{"compound": "SrNiH6", "space_group": "R-3m", "system": "(11-20) surface, 4.7 Å film", "method": "HSEsol+SOC", "remark": "doubtful: it includes the strain energy of another functional's geometry", "surface energy [J/m2]": 0.5}
{"compound": "orthorhombic CsIO4(001) surface", "space_group": "Pnma, No. 62", "system": "21.6 Å thin film", "method": "r²SCAN", "surface energy [J/m2]": 0.1}